Simulation summary

At the r2SCAN meta-GGA level, BiCrMoNaO8 in I-4 shows an E_hull of 6 meV per atom, a cohesive energy of 4.86 eV atom⁻¹, a ρ of 5.45 g cm⁻³ and a formation enthalpy with spin-orbit coupling of -1.878 eV atom⁻¹. According to r2SCAN+rVV10, F7In3Si in Cm has a density-of-states mass md* for holes of 4.4 m0, an effective density of states for holes at T = 300 K of 2.3e+20 per cm³ and an energy separation between the two highest valence bands of 0.46 eV. According to r2SCAN meta-GGA, AlInSn in F-43m has a mean Bader basin volume V_Bader of In of 28.0 Å3, a mean Bader basin volume V_Bader of Al of 16.8 Å3 and a mean Bader basin volume V_Bader of Sn of 32.9 Å3. At the r2SCAN meta-GGA level, In3La3RhSi2 in P-62m shows an interband ε2 averaged over 800–2500 nm of 20. At the r2SCAN meta-GGA level, InNY2 in Cmcm shows an elastic constant C44 of 70.2 GPa, an elastic constant C55 of 72.9 GPa and an elastic constant C66 of 49.3 GPa. At the r2SCAN meta-GGA level, In5Mg in C2/m shows a spectral width of the indefinite-permittivity range of 0.00 eV and an interband ε2 averaged over 800–2500 nm of 85. According to r2SCAN+rVV10, C20H14Cl6Hg3N4 in P-1 has an electron density-of-states effective mass of 3.3 m0, an effective conduction band density of states (300 K) of 1.5e+20 per cm³, an energy difference between the first and second conduction bands of 1.05 eV, a hole effective mass mh* of 3.7 m0, a density-of-states mass md* for holes of 5.1 m0 and an effective density of states for holes at T = 300 K of 2.9e+20 per cm³. At the r2SCAN meta-GGA level, MnNiSi2 in Cm shows a dNN(Mn–Si) of 2.35 Å and a dNN(Ni–Si) of 2.36 Å. According to r2SCAN meta-GGA, SrIr4Si3 in P4/mmm has a wavelength of the dip in reflectivity of 720 nm and a dip reflectivity R_dip of 41 %. At the r2SCAN meta-GGA level, ordered Cd0.5Zn0.5Se0.5S0.5 in R3m shows an EFG tensor eigenvalue Vzz for Se of 8.75 ×10²¹ V/m², a Se quadrupolar asymmetry parameter ηQ of 0.00, an EFG tensor eigenvalue Vzz for S of -1.84 ×10²¹ V/m², a S quadrupolar asymmetry parameter ηQ of 0.00, a magnitude of the S quadrupole coupling constant of 3.09 MHz and a max. NQR freq. (S) of 1.55 MHz. At the r2SCAN+rVV10 shifted to the HSE06 gap level, Cl6Cu2Pt in R-3 shows a computed E_onset − Eg of 0.12 eV, a photon energy hν at the 10 per micron onset of direct absorption of 2.10 eV, a direct contribution to the absorption coefficient at 589 nm of 11 per μm and an ideal solar cell efficiency η (thickness L = 0.5 μm, direct absorption) of 19.0 %. At the r2SCAN+rVV10 level, Ca2LaN in P4/nmm shows a heat of formation of -0.76 eV atom⁻¹. According to r2SCAN shifted to the HSE06 gap, BaGeN2 in I-42d has a no(589 nm) of 2.46 and an index of refraction for c-polarized light (589 nm) of 2.34. According to r2SCAN+rVV10, Mg2Te6Tl3U in C2/m has an elastic constant C11 of 55.7 GPa, an elastic constant C12 of 22.4 GPa, an elastic constant C13 of 26.7 GPa, an elastic constant C22 of 55.0 GPa, an elastic constant C23 of 26.8 GPa and an elastic constant C33 of 58.2 GPa. At the r2SCAN meta-GGA level, LaFe4Al in Cmmm shows a La 5d PDOS at EF (states/eV/La atom) of 0.43, a La 4f PDOS at EF (states/eV/La atom) of 0.063, a Fe 3d PDOS at EF (states/eV/Fe atom) of 0.59 and an Al 3p PDOS at EF (states/eV/Al atom) of 0.21. At the r2SCAN shifted to the HSE06 gap level, RbOH·H2O in P21/c shows a refractive index nb at 589 nm of 1.51, a refractive index at 589 nm normal to the bc plane of 1.51 and an index of refraction for c-polarized light (589 nm) of 1.54. At the r2SCAN meta-GGA level, RhPtZnAl in P4mm shows a σ_abs/V for a small spherical nanoparticle in water at λ = 400–700 nm of 21 μm²/μm³ and a σ_abs/V for a small spherical nanoparticle in water at λ = 700–1350 nm of 6.3 μm²/μm³. According to r2SCAN+rVV10, Ba2Cd2O2STe in P3m1 has an effective mass of electrons in the (001) plane of 0.24 m0 and an electron effective mass along c of 0.61 m0. At the r2SCAN meta-GGA level, CaGa2Mg in P4/mmm shows a mean Bader basin volume V_Bader of Ca of 14.8 Å3, a mean Bader basin volume V_Bader of Mg of 6.6 Å3 and a mean Bader basin volume V_Bader of Ga of 31.4 Å3. According to r2SCAN meta-GGA, Cu2Ga2HfY in P-6m2 has a modulus of rigidity of 66.5 GPa, a Young modulus of 165 GPa, a Poisson's ratio ν of 0.24, a ρ of 8.36 g cm⁻³, a modulus of hydrostatic compression of 105 GPa and a universal elastic anisotropy (AU) of 0.22. At the r2SCAN meta-GGA level, InTi3 in I4/mmm shows a Re εr at 633 nm wavelength of -0.78 and an optical dielectric constant (imaginary part, 633 nm) of 25. According to r2SCAN+rVV10, SbSeSn2 in P4mm has an EFG tensor eigenvalue Vzz for Sb of -7.76 ×10²¹ V/m², a Sb quadrupolar asymmetry parameter ηQ of 0.00, a magnitude of the Sb quadrupole coupling constant of 102 MHz, a max. NQR freq. (Sb) of 30.6 MHz, an EFG tensor eigenvalue Vzz for Se of 1.20 ×10²¹ V/m² and a Se quadrupolar asymmetry parameter ηQ of 0.00. At the r2SCAN meta-GGA level, Au3Ba2GaZn4 in P-4m2 shows a σ_abs/V for a small spherical nanoparticle in water at λ = 400–700 nm of 20 μm²/μm³ and a σ_abs/V for a small spherical nanoparticle in water at λ = 700–1350 nm of 4.4 μm²/μm³. According to r2SCAN shifted to the HSE06 gap with spin–orbit coupling, B6O16Pb3Si2 in P-1 has a principal refractive index at 589 nm (14° from b) of 1.91, a principal refractive index at 589 nm (axis inclined 47° to c) of 1.93 and a refractive index for 589 nm light polarised at an angle of 31° to the a-axis of 1.94.